Calculated properties

Formula & Symmetry & System & Theory & ΔE$_{f}$ [eV] \\
\hline
Cu$_{3}$POSe$_{3}$ & Cm & neutral Cu-site vacancy, Cu-rich & r2SCAN meta-GGA & -0.53 \\
K$_{2}$BiSbTe$_{4}$ & R-3m & neutral Sb-site vacancy, Sb-rich & r2SCAN meta-GGA & 2.09 \\
MnU2N3 & Immm & neutral N vacancy, N-rich & r2SCAN meta-GGA & 2.49 \\
NiRuSb$_{6}$ & Pn-3 & neutral Ni-site vacancy, Ni-rich & r2SCAN meta-GGA & 2.56 \\
MgBe$_{10}$C$_{4}$N$_{2}$ & P-4m2 & neutral N-site vacancy, N-rich & r2SCAN meta-GGA & 5.81 \\
CeAl31N32 & P-43m & neutral N vacancy, N-rich & r2SCAN meta-GGA & 4.54 \\
CuScTe$_{2}$ & P3m1 & neutral Cu-site vacancy, Cu-rich & r²SCAN+rVV10 & -0.54 \\
ScTiN$_{2}$ & Fd-3m & neutral N-site vacancy, N-rich & r2SCAN meta-GGA & 3.86 \\